Compound & Space group & Case & Functional & Density of states within about 0.2 eV of the Fermi energy [states/eV per atom] \\
\hline
hexagonal NbO₂ & P6₃/mmc, No. 194 & two-dimensional crystal, 1 layer & LDA (VWN) & 0.776 \\